First-principles data

Formula & Symmetry & System & Method & μ(W) [μ_B] \\
\hline
Ir & Fm$\bar{3}$m & solute element W at the (111)-oriented free surface, W adatom in a terrace hcp hollow of the unreconstructed stepped (332) surface, 12.5 Å terraces separated by close-packed B steps with triangular microfacets, one adatom per 8.1 Å of step & DFT-PBEsol & 0.0 \\